MgCdSe2 (P4/mmm) / LDA (VWN) / electronic density of states near the Fermi level (within about 0.2 eV) 0.183 states/eV per atom / mean Fermi speed 3.465 10⁵ m/s
A15 Nb₃Rh, biaxially strained by -0.75% in the (001) plane / GGA-PBEsol / electronic density of states near the Fermi level (within about 0.2 eV) 0.790 states/eV per atom / strain energy 2.632 meV per atom / average of the two in-plane principal stresses (tension taken as positive) -3.449 GPa
RbMg₄P₂As (No. 123), under uniaxial strain of +3.6% in the [100] direction, other dimensions fixed / PBEsol+D3(BJ) / strain energy 8.828 meV per atom / uniaxial normal stress (compression negative) 3.272 GPa
Mg4RhNi (P4/mmm) / DFT-LDA / cell volume per atom 16 Å³/atom
LaZnGa intermetallic (No. 44) / GGA-PBEsol / vt (polycrystal) 2.463 km s⁻¹ / ΘD (elastic) 291.4 K
Cu₂HgSnSe₂Te₂ (No. 42) / r2SCAN+SOC / electronic density of states near the Fermi level (within about 0.2 eV) 0.067 states/eV per atom
Hg₃S₂Se (No. 31) / Stillinger-Weber (force field) (remark: without LO-TO splitting) / highest Γ-point phonon frequency 345 cm⁻¹
mercury thallium lead chloride HgTl₂PbCl₄ (No. 12) / r2SCAN0 / calculated band gap 3.3 eV
CsKH₂S₂ (No. 6), biaxially strained by +2% in the (100) plane / G0W0+BSE / binding energy of the first direct exciton 0.798 eV / energy of the lowest optically active exciton 4.917 eV / refractive index at λ = 589 nm from the Bethe–Salpeter equation 1.738
HgBeS2 (Cm) / r2SCAN+rVV10 / hole effective mass (harmonic mean over directions) 0.433 m0
Ta2Co (I4/mcm) / PBEsol+DMFT / largest persistent d-electron local moment in the paramagnet 0.100 μB / largest instantaneous d-electron local moment 1.434 μB / mass enhancement factor 1.076
Ga₂NAs (No. 160) / GGA-PBEsol / phonon-induced electrical resistivity parallel to the basal plane at 300 K 37.72 μΩ-cm / phonon resistivity ρph parallel to c at T = 300 K 83.50 μΩ-cm / dimensionless electron–phonon coupling λel-ph 0.262 / electronic mean free path at T = 300 K 11.41 nm
gallium aluminum nitride Ga₃AlN₄ (No. 160), under uniaxial strain of -0.8% in the [112̄0] direction / GFN1-xTB (tight binding) (remark: without LO-TO splitting) / highest Γ-point phonon frequency 528 cm⁻¹
Rb₂SnCl₄Br₂ (No. 139) / GGA-PBEsol (remark: doubtful) / hole effective mass (harmonic mean over directions) 1.214 m0
CdNiC₂O₆ (No. 148) / r2SCAN meta-GGA / cell volume per atom 10 Å³/atom
SrAu2Al (R-3m) / r2SCAN+SOC / heat of formation -0.7 eV atom⁻¹
MoPd intermetallic (No. 51) / HISS (remark: without LO-TO splitting) / highest Γ-point phonon frequency 234 cm⁻¹
FeNiPt8 (P2/m) / PET-OMat-S (machine-learned potential) / G_VRH 66.05 GPa / isotropic Young's modulus in the Voigt–Reuss–Hill (VRH) scheme 179.3 GPa / frequency of the highest optical mode at Γ in the computed cell 263.7 cm⁻¹ / ΔE_mix vs. R3̄m FePt₄ and R3̄m NiPt₄ -16.16 meV per atom / Poisson's ratio νH in the Hill approximation 0.358 / isotropic aggregate VP 3.995 km s⁻¹
titanium tin selenide TiSn₂Se₆ (No. 12), under uniaxial strain of -1.2% in the [010] direction / rVV10 / calculated band gap 0.0 eV
Te (No. 76) / rVV10 (remark: doubtful) / average nearest-neighbour interatomic distance 2.892 Å / average distance from the Te site to its 2 nearest neighbors 2.892 Å
RhIr₇ intermetallic (No. 225) / HSE06 hybrid DFT / electronic density of states near the Fermi level (within about 0.2 eV) 0.772 states/eV per atom / G_VRH 247.4 GPa / isotropic Young's modulus in the Voigt–Reuss–Hill (VRH) scheme 611.4 GPa / C11 652.4 GPa / C12 252.2 GPa / C44 285.0 GPa
BaPtAlSn₂ intermetallic (No. 44) / GGA-PBEsol / ΘD (elastic) 218.1 K
CaMo2O4 (I41/amd), +2.4% uniaxial strain along [100] / AM05 / largest local spin magnetic moment μ_spin 1.560 μB
Sr2NiAl (R3m) / HSE06 hybrid DFT / wavenumber of the lowest-lying optical phonon at the Brillouin zone centre (negative if imaginary) 62.23 cm⁻¹